the aqueous oxidation of the Ge-Ge bond of Ge(GeH3)3-GeH3 (a cluster model of germanium) by ClO⁻ (3 further explicit waters, etchant at 1 mol/L, one-step oxidation) was studied in ωB97M-V/SMD//B3LYP-D4 (remark: this method missed its lab check), where its reactant complex (RC) electronic energy relative to infinitely separated reactants equals -31.1 kJ/mol, its electronic energy of the transition state relative to the separated reactants (2 Ge-O bonds form, Ge-Ge breaks and O-Cl breaks) equals 46.1 kJ/mol and its electronic energy of the post-reaction complex with respect to the separated reactants equals -362.6 kJ/mol. Within ωB97M-V/SMD//B3LYP-D4, Si(SiH3)3-H + NH3 (Si-H cleavage in water, Si cluster model) (reactants plus 3 explicit H2O, etchant conc. 1 M, direct non-adduct route) (remark: this method missed its lab check) is found to have a reactant complex (RC) electronic energy relative to infinitely separated reactants of -23.4 kJ/mol and an electronic energy of the post-reaction complex with respect to the separated reactants of -8.8 kJ/mol.